Calculated properties

| Compound | Symmetry | Case | Functional | Remark | Result | measured |
|---|---|---|---|---|---|---|
| Fe2O3 | #167 | - | HSE06 | - | largest spin moment on one atom 0.992 μB | Fe2O3 (hematite, R-3c): ordered moment 4.9 μB (for Fe, bulk) |
| Bi2AsTe | R-3m | (10-10) surface, 3.9 Å film | HSE06 | - | calculated band gap 0.00 eV | - |
| Cs2NiH4 | #139 | - | LDA | - | elastic constant C13 14.21 GPa; elastic constant C33 36.45 GPa; elastic constant C44 7.57 GPa; Poisson's ratio (Hill average) 0.379; longitudinal speed of sound in a polycrystal 2.419 km/s; transverse speed of sound in a polycrystal 1.069 km/s | - |
| Mg4ScRh5 (110) surface | #123 | 4.4 Å thick layer | r2SCAN+SOC | doubtful: it includes the strain energy of another functional's geometry | surface energy 1.66 J/m2 | - |
| Ba4Sr2Ca3 | #12 | - | optB88-vdW | doubtful: it includes the strain energy of another functional's geometry | energy of formation 0.02 eV/atom | - |
| Sr2TcO4 | I4/mmm | (001) surface, 6.4 Å film | r2SCAN | - | work function 1.93 eV | - |
| Cs2IrClBr5 (100) surface | #107 | 3.7 Å thick layer | HSE06 | - | ionization energy 6.70 eV | - |
| La2Ni2SbP | #187 | neutral antimony-on-phosphorus antisite defect (Sb_P), supercell of 24 atoms | PBEsol+DMFT | - | largest lasting moment of a d shell in the paramagnet 0.061 μB; largest instantaneous moment of a d shell 1.003 μB | - |
| Ga3AsSb2 | #25 | neutral arsenic-on-antimony antisite defect (As_Sb) (site 3 of 3), 24-atom supercell, referenced to the pure elements | r2SCAN | - | defect formation energy -0.28 eV | - |
| NiCu2Zn3 (101) surface | #123 | 10.4 Å thick layer | PBEsol | - | density of states within about 0.2 eV of the Fermi level 0.350 states/eV per atom | - |
| LaPt2Ga (10-10) surface | #194 | 15.2 Å thick layer | r2SCAN+SOC | - | density of states within about 0.2 eV of the Fermi level 0.501 states/eV per atom | - |
| Ti2RhNiSb2 (11-20) surface | #160 | 6.3 Å thick layer | r2SCAN | - | density of states within about 0.2 eV of the Fermi level 0.624 states/eV per atom | - |
| Fe4CoPdNi2 | #6 | neutral nickel vacancy defect (Vac_Ni) (site 4 of 4), 48-atom supercell, referenced to the pure elements | PBEsol | - | defect formation energy 1.65 eV | - |
| Hf2CrN3 (001) surface | #139 | 13.1 Å thick layer | PBEsol | - | work function 2.42 eV | - |
| ZrTiSe4 | #10 | cerium-for-zirconium substitution (Ce_Zr), 1 of 4 replaced | HSE06+D3(BJ) | doubtful: it includes the strain energy of another functional's geometry | substitution energy -0.01 eV | - |
| KAcCl4 | P4/mmm | neutral H interstitial, 24-atom cell, from the pure elements | MACE-MPA-0 (machine-learned potential) | - | defect formation energy 1.91 eV | - |
| Mg2TiAu3 | P4/mmm | (110) surface, 8.9 Å film | r2SCAN | - | mean distance to the nearest neighbour 2.757 Å; distance between the film's outermost nuclei 6.931 Å; shortest distance between two atoms 2.726 Å | - |
| Ba2GeP2 | #14 | tin-for-germanium substitution (Sn_Ge), 1 of 8 replaced | PBEsol | - | calculated widest gap near the Fermi level 0.550 eV; calculated gap between filled and empty levels 0.550 eV | - |
| URhGa | #189 | lead-for-gallium substitution (Pb_Ga), 16.7% Pb substitution | r2SCAN | - | density of states within about 0.4 eV of the Fermi level 0.989 states/eV per atom; spin polarisation near the Fermi level 41.39 %; net spin moment of the cell 12.74 μB; largest spin moment on one atom 2.112 μB | - |
| BaScSi (101) surface | #129 | 8.0 Å thick layer | HSE06 | - | density of states within about 0.2 eV of the Fermi level 0.493 states/eV per atom | - |
| Y2ScGe2 (100) surface | #127 | 10.9 Å thick layer | HSE06 | - | calculated band gap 0.00 eV | - |
| W5Cr | #12 | - | MACE-MPA-0 (machine-learned potential) | - | lowest optical phonon at the zone centre (negative if imaginary) 123.9 cm⁻¹ | - |
| Cd2Sn2AsSb3 | #5 | - | r2SCAN | - | lattice constant a 14.18 Å; lattice constant b 6.496 Å; lattice constant c 6.456 Å | - |
| SrZnSb2 | P4/nmm | K substituting for Sr, 1 in 8 | optB88-vdW | - | density of states within about 0.4 eV of the Fermi level 0.231 states/eV per atom | - |